Relaxed structures from a DFT study of interstitial O near the interface of amorphous ZrO2 on amorphous Al2O3

They can include metastable forms and reference structures, such as a clean host or a free molecule. Learned potentials proposed many of the starting structures, and made any amorphous part.

A periodic cell (Al52O159Zr40), relaxed in r2SCAN:
251
Lattice="11 0 0 0 11 0 0 0 23.5601" pbc="T T T"
O 6.521 2.778 0.048
O 0.639 4.562 0.097
Zr 10.937 6.642 0.109
Al 3.228 7.181 0.084
Zr 4.578 2.289 0.433
O 9.525 3.07 0.452
O 3.643 5.455 0.548
Zr 1.153 9.535 0.502
O 7.031 7.291 0.57
O 2.284 0.222 0.656
Zr 8.059 1.698 0.827
O 10.094 8.382 0.999
Zr 7.973 9.019 1.014
Zr 4.451 10.015 1.089
O 1.621 7.579 1.254
O 4.323 7.809 1.436
O 7.395 5.029 1.62
O 8.646 10.944 1.606
O 0.784 1.977 1.66
O 6.29 9.895 1.777
Zr 5.289 5.834 1.895
O 4.351 1.121 2.033
O 4.945 3.723 2.035
O 10.208 5.952 2.046
Zr 10.939 3.844 2.11
O 0.736 9.83 2.47
O 6.984 1.636 2.638
O 3.275 9.909 2.734
Zr 2.076 0.677 2.809
Zr 10.558 8.058 3.038
O 1.542 4.323 3.061
O 8.44 8.873 3.087
Zr 2.897 7.962 3.281
Zr 8.216 5.342 3.424
O 3.848 6.171 3.367
O 6.539 6.68 3.436
Zr 7.456 10.783 3.517
Zr 5.192 2.423 3.599
O 9.465 3.649 3.561
O 1.177 7.072 3.928
O 3.297 1.645 4.148
O 9.103 0.773 4.23
O 6.912 3.918 4.243
O 9.35 6.939 4.389
O 0.986 0.783 4.505
O 6.015 9.545 4.455
Zr 2.611 4.991 4.588
O 4.379 3.952 4.705
Zr 7.415 7.941 4.874
Zr 8.362 2.522 5.04
O 10.84 8.967 4.965
O 6.504 1.437 5.174
O 3.38 8.414 5.173
Zr 10.42 10.847 5.532
O 1.787 3.403 5.646
O 8.408 9.728 5.598
O 7.503 5.974 5.714
Zr 2.355 1.431 6.019
Zr 5.785 4.789 6.003
Zr 10.893 7.15 6.044
Zr 4.762 9.455 6.149
O 1.589 5.924 6.165
O 4.168 0.424 6.277
O 10.054 1.997 6.303
O 10.174 5.182 6.297
O 4.155 5.956 6.466
O 7.717 3.457 6.738
O 6.495 8.311 6.672
O 1.32 10.864 6.788
O 4.852 3.264 7.192
Zr 0.719 4.133 7.215
Zr 5.775 1.428 7.418
O 1.08 8.095 7.446
Zr 8.477 5.257 7.548
O 9.347 7.348 7.638
Zr 7.819 9.697 7.57
O 9.931 10.454 7.568
O 7.797 0.81 7.653
Zr 2.859 6.92 7.697
O 1.582 2.342 7.921
O 5.831 10.37 7.921
O 6.413 5.307 7.991
O 3.749 8.761 7.978
Zr 9.553 1.631 8.263
O 10.004 3.753 8.446
Zr 0.756 9.878 8.46
O 1.531 5.459 8.551
O 3.977 1.012 8.86
Zr 5.093 4.216 9.043
O 6.18 2.42 9.224
O 4.097 6.065 9.43
O 0.013 0.75 9.518
O 8.41 9.306 9.493
Zr 4.322 10.065 9.54
O 8.599 5.603 9.58
Zr 2.265 1.787 9.785
O 3.214 3.658 9.791
O 2.202 10.434 9.838
Zr 9.481 7.463 9.902
O 0.073 8.721 10.049
O 8.937 2.184 10.14
O 5.808 8.508 10.152
O 2.302 7.427 10.275
Zr 2.119 5.353 10.5
O 0.825 3.718 10.642
Zr 9.618 4.07 10.627
O 5.854 10.968 10.673
Zr 5.668 1.9 11.13
O 5.611 4.054 11.082
O 10.676 6.078 11.09
Zr 4.506 7.28 11.075
Zr 7.302 9.624 11.188
O 3.742 1.605 11.446
Zr 10.2 0.86 11.464
O 3.705 9.128 11.459
O 8.479 7.859 11.597
Zr 1.587 8.962 11.569
O 1.315 1.445 11.759
O 8.232 0.349 11.943
O 8.263 4.468 12.154
O 3.272 5.926 12.196
O 6.197 6.573 12.207
O 10.196 2.735 12.281
Al 6.54 4.841 12.292
O 10.971 10.116 12.284
Al 0.905 3.177 12.368
Al 2.773 1.225 12.907
Al 10.801 6.29 12.868
O 6.501 2.116 12.963
O 1.163 7.464 13.023
Al 7.582 7.354 13.118
O 0.716 4.792 13.201
O 6.985 9.102 13.165
O 2.143 10.471 13.387
Al 8.137 1.34 13.529
O 2.249 2.899 13.544
O 9.134 6.324 13.689
O 4.282 0.637 13.815
Al 2.774 6.587 13.801
O 9.844 0.742 13.858
Al 0.354 10.678 14.041
O 6.645 4.629 14.053
Al 8.431 4.553 14.138
O 3.581 8.182 14.137
Al 5.65 1.521 14.424
Al 3.607 10.009 14.415
O 8.67 2.822 14.468
O 7.061 0.454 14.73
O 4.407 5.856 14.659
Al 1.557 4.071 14.839
Al 6.88 9.68 14.838
O 6.799 7.311 14.904
O 0.884 1.186 15.082
Al 10.251 2.116 15.087
O 1.976 5.811 15.243
Al 4.936 7.524 15.178
Al 5.426 4.612 15.312
O 10.841 9.604 15.335
O 5.206 9.488 15.43
O 10.859 3.821 15.478
O 5.24 2.816 15.565
O 8.255 9.148 15.817
O 3.084 10.782 15.939
O 8.452 5.194 15.965
Al 8.232 7.275 16.075
Al 2.216 1.322 16.231
O 2.406 3.179 16.18
O 10.014 7.057 16.365
O 9.665 1.204 16.492
Al 9.352 10.399 16.495
Al 10.262 5.163 16.604
Al 0.103 8.429 16.626
O 4.348 7.338 16.845
Al 2.28 6.214 16.982
O 5.875 4.86 17.069
Al 4.39 10.293 17.141
Al 5.522 2.408 17.335
O 1.675 7.897 17.289
O 5.327 0.731 17.409
O 7.273 2.821 17.544
Al 7.67 4.632 17.511
O 0.731 5.476 17.539
Al 8.529 1.621 17.74
O 7.38 7.092 17.666
O 10.408 9.687 17.738
O 8.066 10.935 17.789
O 2.514 1.53 17.942
Al 2.546 3.368 17.978
Al 5.641 7.596 17.989
O 9.582 4.332 18.101
O 3.205 5.156 18.079
O 5.584 9.324 18.147
O 3.036 10.067 18.372
O 4.423 3.145 18.598
Al 4.918 4.955 18.644
Al 2.214 8.635 18.817
Al 6.927 10.191 18.868
O 1.159 3.522 19.152
Al 0.133 5.027 19.214
O 9.162 1.998 19.325
O 7.611 5.039 19.273
Al 10.789 10.37 19.309
O 5.321 6.568 19.358
Al 2.768 0.497 19.456
Al 7.994 6.892 19.455
O 9.734 6.819 19.595
O 0.92 0.609 19.74
O 7.637 8.778 19.685
O 0.738 8.96 19.731
Al 8.805 3.766 19.797
O 1.128 6.239 20.139
O 6.772 0.371 20.237
O 3.079 7.936 20.159
Al 1.023 2.277 20.399
O 2.771 1.996 20.5
O 5.346 4.421 20.464
Al 0.007 7.562 20.487
O 9.542 10.639 20.497
Al 3.994 3.212 20.626
Al 8.36 1.131 20.691
O 10.22 4.267 20.736
O 3.865 10.652 20.724
Al 2.687 6.338 21
O 7.912 2.911 21.161
Al 5.677 6.061 21.197
O 7.244 6.899 21.172
O 2.969 4.552 21.361
Al 7.206 8.633 21.39
Al 3.963 8.922 21.397
Al 5.41 0.276 21.525
O 5.114 2.221 21.615
O 5.67 9.348 21.777
Al 6.425 3.433 21.901
O 4.292 6.959 21.956
O 0.394 2.404 22.079
O 10.872 8.279 22.142
Al 9.849 10.029 22.13
O 8.635 0.695 22.478
Al 10.271 3.857 22.532
O 8.417 9.109 22.548
O 6.353 5.067 22.612
O 1.855 6.449 22.617
O 7.228 0.405 22.888
O 9.342 5.556 22.938
O 3.08 8.973 23.049
O 0.104 10.902 23.01
Al 2.413 4.584 23.11
O 4.844 0.376 23.233
O 2.688 2.815 23.442
Al 1.213 1.553 23.492
Al 7.681 5.755 23.551

A periodic cell (Al52O159Zr40), relaxed in r2SCAN:
251
Lattice="11 0 0 0 11 0 0 0 23.5601" pbc="T T T"
O 0.713 4.509 0.137
Zr -0.001 6.537 0.211
Zr 1.192 9.483 0.311
Zr 4.634 2.216 0.42
O 2.397 0.15 0.536
O 9.614 3.041 0.526
O 3.825 5.381 0.548
O 6.849 7.139 0.526
Zr 8.141 1.72 0.757
O 8.764 10.805 0.994
O 9.786 8.062 1.074
Zr 7.838 8.796 1.149
Zr 4.448 10.007 1.078
O 1.346 7.65 1.454
O 4.327 7.769 1.456
O 7.463 4.949 1.564
O 0.892 1.924 1.656
Zr 5.424 5.752 1.892
O 6.277 9.893 1.858
O 4.354 1.025 2.002
O 5.048 3.61 1.998
O 10.2 5.694 2.101
Zr 0.035 3.772 2.191
O 0.606 9.965 2.274
O 7.029 1.512 2.51
O 3.209 9.814 2.701
Zr 2.07 0.607 2.783
Zr 10.651 8.232 2.948
O 1.676 4.321 3.061
O 8.486 9.069 3.14
Zr 8.375 5.338 3.348
O 6.746 6.741 3.316
Zr 2.987 7.866 3.296
O 3.988 6.094 3.4
Zr 5.244 2.324 3.572
O 9.572 3.604 3.657
Zr 7.363 10.774 3.653
O 1.187 7.115 3.959
O 3.336 1.57 4.128
O 9.107 0.75 4.176
O 6.989 3.904 4.187
O 9.425 6.996 4.321
O 1.012 0.752 4.495
O 5.999 9.495 4.496
Zr 2.769 4.859 4.628
O 4.486 3.81 4.741
Zr 7.491 7.921 4.892
O 10.902 9.053 4.893
Zr 8.394 2.517 5.034
O 6.559 1.359 5.05
O 3.42 8.329 5.182
Zr 10.403 10.872 5.538
O 1.8 3.342 5.647
O 8.4 9.726 5.649
O 7.539 5.979 5.704
Zr 0.116 7.151 5.806
Zr 2.396 1.377 6.021
Zr 5.891 4.693 6.029
O 1.702 5.856 6.107
Zr 4.782 9.393 6.213
O 4.22 0.374 6.293
O 10.055 1.974 6.301
O 10.229 5.388 6.426
O 4.213 5.846 6.468
O 7.759 3.504 6.704
O 6.49 8.257 6.664
O 1.343 10.842 6.796
O 4.922 3.187 7.231
Zr 0.726 4.119 7.22
O 1.053 8.026 7.397
Zr 5.757 1.333 7.581
Zr 8.482 5.338 7.591
Zr 7.861 9.553 7.65
O 9.945 10.43 7.566
O 7.785 0.779 7.675
Zr 2.904 6.849 7.681
O 8.974 7.549 7.843
O 1.583 2.334 7.93
O 6.429 5.255 8.02
O 3.721 8.706 7.99
O 5.84 10.268 7.997
Zr 9.538 1.603 8.279
O 10.002 3.753 8.421
Zr 0.744 9.831 8.45
O 1.574 5.418 8.527
O 3.938 0.948 8.851
Zr 5.1 4.152 9.084
O 6.14 2.345 9.342
O 4.107 6.028 9.439
O 10.997 0.73 9.53
O 8.603 5.603 9.611
O 8.456 9.511 9.635
Zr 4.289 10.026 9.584
Zr 2.233 1.757 9.804
O 3.21 3.626 9.8
O 2.17 10.401 9.854
Zr 9.414 7.516 9.954
O 0.068 8.693 10.039
O 8.94 2.195 10.131
O 5.802 8.504 10.174
O 2.294 7.402 10.275
Zr 2.125 5.344 10.505
O 0.813 3.73 10.643
Zr 9.619 4.085 10.628
O 5.745 10.96 10.749
O 5.595 4.03 11.135
O 10.646 6.095 11.1
Zr 4.495 7.261 11.084
Zr 7.25 9.686 11.239
Zr 5.647 1.884 11.317
Zr 10.123 0.875 11.484
O 3.699 1.589 11.473
O 3.673 9.093 11.485
O 8.405 7.883 11.622
Zr 1.544 8.958 11.576
O 1.266 1.448 11.767
O 8.103 0.474 11.969
O 8.254 4.467 12.154
O 3.249 5.922 12.218
O 6.168 6.588 12.214
O 10.17 2.752 12.285
Al 6.542 4.864 12.296
O 10.89 10.107 12.28
Al 0.876 3.186 12.368
Al 2.72 1.238 12.936
Al 10.776 6.298 12.874
O 1.137 7.469 13.035
Al 7.539 7.377 13.148
O 6.367 2.105 13.162
O 0.671 4.796 13.214
O 6.973 9.132 13.204
O 2.073 10.459 13.35
O 2.22 2.925 13.536
Al 8.033 1.372 13.602
O 9.111 6.35 13.693
Al 2.751 6.603 13.823
O 4.173 0.655 13.913
O 9.779 0.757 13.851
Al 0.285 10.683 14.031
Al 8.43 4.586 14.142
O 6.661 4.734 14.051
O 3.515 8.206 14.173
Al 3.503 10.006 14.412
O 8.642 2.856 14.491
Al 5.533 1.429 14.739
O 4.377 5.949 14.688
O 7.061 0.437 14.808
Al 1.524 4.062 14.84
O 6.774 7.364 14.933
Al 6.874 9.677 14.883
O 0.853 1.206 15.023
Al 10.219 2.133 15.077
Al 4.898 7.601 15.221
Al 5.431 4.726 15.286
O 1.947 5.797 15.257
O 5.168 9.515 15.418
O 10.813 9.66 15.386
O 5.165 3.005 15.51
O 10.828 3.843 15.502
O 8.258 9.16 15.853
O 8.43 5.243 15.972
O 2.915 10.663 15.958
Al 8.235 7.305 16.082
Al 2.155 1.275 16.219
O 2.349 3.145 16.183
O 10.019 7.078 16.361
O 9.67 1.233 16.507
Al 9.332 10.429 16.54
Al 10.236 5.195 16.619
Al 0.079 8.465 16.659
O 5.162 0.886 16.755
O 4.402 7.465 16.915
Al 2.196 6.209 16.989
O 5.849 4.939 17.07
Al 4.37 10.311 17.055
Al 5.447 2.531 17.227
O 1.672 7.914 17.271
O 7.204 2.871 17.488
Al 7.629 4.691 17.505
O 0.679 5.521 17.596
O 7.959 0.022 17.731
Al 8.485 1.69 17.696
O 7.411 7.164 17.684
O 10.35 9.667 17.809
O 2.409 1.488 17.94
Al 2.493 3.341 17.965
Al 5.703 7.74 18.039
O 9.536 4.397 18.11
O 3.165 5.182 18.069
O 5.638 9.509 18.139
O 3.093 10.072 18.403
O 4.361 3.138 18.541
Al 4.874 5.034 18.608
Al 2.253 8.618 18.793
Al 7.033 10.222 18.958
O 1.123 3.548 19.146
O 9.05 2.105 19.285
Al 0.108 5.072 19.274
O 7.578 5.118 19.266
O 5.365 6.63 19.358
Al 10.727 10.268 19.444
Al 2.612 0.474 19.458
Al 8.02 6.918 19.475
O 9.753 6.841 19.696
O 7.586 8.742 19.721
O 0.808 8.913 19.747
O 0.788 0.602 19.796
Al 8.771 3.849 19.769
O 9.102 10.822 20.044
O 3.082 7.853 20.138
O 6.585 0.473 20.222
O 1.075 6.214 20.298
O 2.697 1.999 20.442
Al 0.936 2.301 20.394
O 5.262 4.435 20.393
Al 3.907 3.223 20.575
Al 0.008 7.613 20.633
Al 8.154 1.339 20.666
O 10.209 4.202 20.751
O 3.631 10.633 20.813
O 7.75 3.065 21.021
O 9.782 9.912 21.021
Al 5.724 6.042 21.131
Al 2.66 6.296 21.052
O 7.292 6.881 21.242
Al 3.917 8.88 21.344
Al 5.203 0.264 21.425
O 2.941 4.526 21.391
Al 7.168 8.616 21.433
O 4.982 2.224 21.607
O 5.601 9.357 21.591
Al 6.311 3.427 21.838
O 4.36 6.929 21.918
O 0.445 2.415 22.111
O 8.53 1 22.338
O 0.11 8.106 22.373
Al 10.324 3.835 22.567
O 6.311 5.014 22.57
O 8.13 9.224 22.726
O 2.014 6.399 22.778
Al 9.381 10.533 22.782
O 9.372 5.48 22.948
O 3.151 8.882 23.049
O 0.091 10.971 23.127
O 5.116 0.31 23.216
Al 2.489 4.547 23.166
Al 1.263 1.508 23.481
O 6.586 2.639 23.465
O 2.763 2.778 23.47
Al 7.684 5.687 23.464
Al 3.516 7.09 23.544

A periodic cell (Al52O159Zr40, charge -1, net moment 1 μB), relaxed in r2SCAN:
251
Lattice="11 0 0 0 11 0 0 0 23.5601" pbc="T T T"
Al 7.841 5.546 0.002
O 0.738 4.431 0.176
Zr 10.994 6.513 0.179
Al 3.274 7.02 0.173
Zr 1.185 9.4 0.346
Zr 4.592 2.093 0.389
O 2.383 0.1 0.561
O 9.622 3.022 0.568
O 3.737 5.278 0.551
Zr 8.132 1.731 0.845
O 7.971 6.997 0.915
Zr 7.957 8.968 0.929
O 10.282 8.356 1.014
Zr 4.793 9.789 0.969
O 8.906 10.887 0.954
O 1.771 7.455 1.281
O 7.328 4.71 1.543
O 4.456 7.562 1.471
O 0.93 1.858 1.68
O 4.446 0.942 1.984
O 4.914 3.522 2.026
Zr 5.27 5.574 1.979
O 10.217 5.718 2.041
O 6.472 10.023 1.985
Zr 0.093 3.71 2.181
O 0.884 9.781 2.414
O 3.452 9.703 2.616
Zr 2.223 0.466 2.73
O 7.109 1.537 2.664
Zr 10.526 8.248 3.022
O 1.67 4.282 3.123
O 8.541 9.012 3.093
Zr 8.357 5.336 3.153
Zr 2.949 7.859 3.233
O 3.901 6.039 3.438
O 6.65 6.572 3.39
Zr 5.263 2.246 3.571
O 9.555 3.621 3.592
Zr 7.408 10.7 3.746
O 1.102 7.13 3.919
O 3.4 1.473 4.125
O 9.156 0.751 4.196
O 6.996 3.907 4.2
O 9.366 6.94 4.334
O 1.089 0.677 4.484
O 5.981 9.404 4.496
O 4.502 3.75 4.747
Zr 2.786 4.804 4.68
Zr 7.433 7.825 4.883
Zr 8.391 2.531 4.988
O 10.837 9.039 4.963
O 6.561 1.332 5.156
O 3.367 8.297 5.181
Zr 10.453 10.9 5.533
O 8.34 9.714 5.617
O 1.811 3.282 5.68
O 7.484 5.985 5.829
Zr 0.095 7.112 5.79
Zr 2.422 1.33 5.998
Zr 5.902 4.638 6.03
O 1.674 5.82 6.097
Zr 4.756 9.333 6.192
O 4.228 0.316 6.293
O 10.072 2.002 6.311
O 10.204 5.368 6.447
O 4.19 5.787 6.467
O 7.745 3.472 6.7
O 6.471 8.229 6.68
O 1.359 10.834 6.829
O 4.891 3.138 7.232
Zr 0.689 4.076 7.215
O 1.036 7.989 7.396
Zr 5.784 1.299 7.52
O 9.946 10.411 7.544
Zr 8.453 5.317 7.611
Zr 7.855 9.522 7.629
O 7.799 0.748 7.699
Zr 2.884 6.814 7.663
O 8.96 7.547 7.865
O 1.529 2.313 7.966
O 3.719 8.659 7.997
O 5.839 10.249 7.999
O 6.408 5.186 8.063
Zr 9.536 1.589 8.28
O 9.97 3.745 8.44
Zr 0.719 9.79 8.436
O 1.56 5.381 8.517
O 3.913 0.922 8.833
Zr 5.067 4.095 9.081
O 6.126 2.301 9.33
O 4.081 5.992 9.434
O 10.961 0.687 9.545
O 8.577 5.602 9.633
O 8.443 9.506 9.64
Zr 4.282 10.009 9.559
Zr 2.229 1.719 9.785
O 3.176 3.598 9.833
O 2.155 10.37 9.845
Zr 9.392 7.511 9.962
O 8.932 2.184 10.142
O 0.051 8.683 10.054
O 5.806 8.479 10.173
O 2.274 7.385 10.268
Zr 2.103 5.333 10.496
O 0.764 3.749 10.648
Zr 9.597 4.081 10.633
O 5.725 10.929 10.754
O 5.597 4.006 11.134
O 10.622 6.102 11.103
Zr 4.487 7.238 11.058
Zr 7.238 9.671 11.236
Zr 5.669 1.857 11.305
Zr 10.106 0.869 11.486
O 3.72 1.557 11.474
O 3.665 9.069 11.47
O 8.389 7.88 11.639
Zr 1.538 8.961 11.557
O 1.26 1.452 11.749
O 8.07 0.483 11.976
O 8.241 4.464 12.174
O 3.242 5.926 12.217
O 6.152 6.578 12.227
O 10.157 2.741 12.304
Al 6.525 4.851 12.306
O 10.878 10.11 12.298
Al 0.859 3.187 12.356
Al 2.712 1.254 12.917
Al 10.762 6.313 12.867
O 1.125 7.482 13.024
O 6.351 2.121 13.174
O 0.663 4.812 13.203
Al 7.521 7.374 13.163
O 6.96 9.132 13.218
O 2.067 10.476 13.356
O 2.207 2.943 13.508
Al 8.019 1.381 13.61
O 9.107 6.352 13.706
Al 2.74 6.632 13.801
O 9.75 0.752 13.873
O 4.135 0.704 13.965
Al 0.266 10.687 14.043
O 6.656 4.748 14.069
Al 8.423 4.598 14.152
O 3.503 8.224 14.17
Al 3.488 10.024 14.423
O 8.622 2.867 14.502
Al 5.529 1.466 14.737
O 4.377 5.959 14.699
O 7.038 0.453 14.822
Al 1.507 4.123 14.803
Al 6.853 9.694 14.889
O 0.834 1.229 15.011
O 6.759 7.379 14.965
Al 10.199 2.149 15.08
O 1.938 5.866 15.24
Al 4.879 7.616 15.219
Al 5.44 4.75 15.317
O 5.145 9.528 15.421
O 10.803 9.686 15.427
O 10.812 3.871 15.481
O 5.192 3.022 15.559
O 8.231 9.197 15.874
O 8.424 5.269 16.004
O 2.896 10.671 15.974
Al 2.189 1.333 16.129
O 2.373 3.205 16.098
Al 8.201 7.35 16.14
O 9.985 7.125 16.41
O 9.63 1.257 16.513
Al 10.236 5.234 16.6
Al 9.305 10.458 16.567
Al 0.049 8.508 16.721
O 5.167 0.886 16.8
O 4.324 7.477 16.905
Al 2.254 6.304 16.974
O 5.876 4.984 17.095
Al 4.342 10.326 17.075
Al 5.476 2.523 17.265
O 1.625 7.968 17.378
O 7.219 2.896 17.543
O 0.72 5.545 17.514
Al 7.646 4.723 17.55
Al 8.482 1.694 17.749
O 7.371 7.239 17.739
O 7.993 0.018 17.835
O 2.488 1.576 17.827
Al 2.537 3.421 17.872
O 10.31 9.723 17.857
O 3.204 5.201 18.009
Al 5.635 7.742 18.045
O 9.587 4.425 18.122
O 5.613 9.507 18.121
O 3.045 10.113 18.449
O 4.385 3.167 18.561
Al 4.892 5.05 18.628
Al 2.149 8.706 18.914
O 1.192 3.568 19.044
Al 6.973 10.212 19.003
Al 0.158 5.067 19.174
Al 2.516 0.621 19.304
O 9.108 2.115 19.305
O 7.627 5.172 19.298
O 5.295 6.649 19.371
Al 10.623 10.41 19.482
O 0.739 0.746 19.621
Al 8.015 7.041 19.552
O 9.747 6.825 19.712
Al 8.821 3.878 19.794
O 7.688 8.862 19.825
O 0.677 9.037 19.862
O 1.123 6.233 20.147
O 6.686 0.557 20.194
O 3.004 7.912 20.216
O 2.622 2.085 20.416
Al 0.786 2.423 20.363
O 5.315 4.45 20.414
Al 3.952 3.228 20.538
Al 0.026 7.568 20.613
O 3.576 0.095 20.678
Al 8.27 1.322 20.709
O 10.386 4.053 20.689
O 9.451 10.886 20.665
Al 2.652 6.255 21.026
O 7.836 3.111 21.069
O 5.442 9.496 21.059
Al 5.757 6.038 21.164
O 7.215 7.002 21.235
Al 5.242 0.35 21.319
O 2.945 4.489 21.325
Al 4.03 8.577 21.485
O 5.027 2.25 21.564
Al 7.06 8.736 21.619
Al 6.371 3.436 21.896
O 4.334 6.836 21.936
O 0.42 2.336 22.13
O 0.162 7.992 22.312
O 8.357 1.096 22.455
O 8.531 9.226 22.491
Al 9.461 10.713 22.529
Al 10.366 3.753 22.599
O 6.417 5.069 22.606
O 1.951 6.263 22.683
O 9.464 5.34 22.845
O 3.171 8.811 23.043
O 0.168 10.903 22.998
O 5.094 0.247 23.098
Al 2.469 4.459 23.108
O 6.213 8.779 23.325
O 2.747 2.689 23.387
Al 1.274 1.424 23.481
O 6.511 2.634 23.525
